Cs₃K₂P₄ (space group #12)
functional: r2SCAN+rVV10
energy of formation: -0.55 eV per atom

Pd2AuSn (space group Fm-3m)
functional: r2SCAN meta-GGA
energy of formation: -0.36 eV per atom

Rb₂KVF₆ (space group #12)
functional: r2SCAN+U
energy of formation: -3.17 eV per atom

Sr₄AuN₂ (space group #63)
functional: r2SCAN+rVV10
energy of formation: -0.67 eV per atom

LiCeI₃ (space group #11)
functional: r2SCAN+U
energy of formation: -1.51 eV per atom

Zr₃RhSe (space group #63)
functional: r2SCAN meta-GGA
energy of formation: -0.91 eV per atom

InHfIrO6 (space group P42nm)
functional: r2SCAN meta-GGA
energy of formation: -2.03 eV per atom

Sr₃Sn₂N₂ (space group #139)
functional: r2SCAN meta-GGA
energy of formation: -0.71 eV per atom

Pd8InSi2 (space group C2/m)
functional: r2SCAN meta-GGA
energy of formation: -0.56 eV per atom

SrYNi₂P₂ (space group #164)
functional: r2SCAN meta-GGA
energy of formation: -1.16 eV per atom

SrIn12Bi6 (space group R-3)
functional: r2SCAN+rVV10
energy of formation: -0.06 eV per atom

Na₃CeSb₃Se₈ (space group #166)
functional: r2SCAN+rVV10
energy of formation: -0.93 eV per atom

CsTl2CeBr6 (space group P21/c)
functional: r2SCAN+U
energy of formation: -1.71 eV per atom

RbTlUO₄ (space group #107)
functional: r2SCAN meta-GGA
energy of formation: -2.56 eV per atom

C₁₁H₁₂O₅ (space group #1)
functional: r2SCAN+rVV10
energy of formation: -0.42 eV per atom

Cs₃Ba₂PuO₆ (space group #12)
functional: r2SCAN meta-GGA
energy of formation: -2.47 eV per atom

CsMgPO₄ (space group #14)
functional: r2SCAN meta-GGA
energy of formation: -2.73 eV per atom

RuCuZn₄ (space group #12)
functional: r2SCAN meta-GGA
energy of formation: -0.10 eV per atom

Ba₃Cu₂Ga₃ (space group #12)
functional: r2SCAN meta-GGA
energy of formation: -0.31 eV per atom

Sc3MgPd4 (space group R-3m)
functional: r2SCAN meta-GGA
energy of formation: -0.87 eV per atom

V₆Mn₅Si (space group #71)
functional: r2SCAN meta-GGA
energy of formation: -0.26 eV per atom

YAg₅Zn₇ (space group #44)
functional: r2SCAN meta-GGA
energy of formation: -0.09 eV per atom

SrPtGa (space group #62)
functional: r2SCAN meta-GGA
energy of formation: -0.87 eV per atom

CsLi₂P (space group #59)
functional: r2SCAN+rVV10
energy of formation: -0.67 eV per atom